Simulation summary

| Crystal | Symmetry | Theory | Density [g/cm3] | Average nearest-neighbour interatomic distance [angstrom] | a-axis lattice constant [angstrom] | c-axis length [angstrom] | Average bond length from In to its 4 closest atoms [angstrom] | Average bond length from Ga to its 4 closest atoms [angstrom] |
|---|---|---|---|---|---|---|---|---|
| In3Ga5Sb8 | I-4m2 | r2SCAN | 5.538 | 2.700 | 8.894 | 12.64 | 2.802 | 2.685 |